First-principles data

ordered Sn0.5Ge0.5Se2 in P-3m1, neutral Ge monovacancy, 36-atom cell, chemical potentials of the pure elements | PBE+D3(BJ) | formation energy 1.8 eV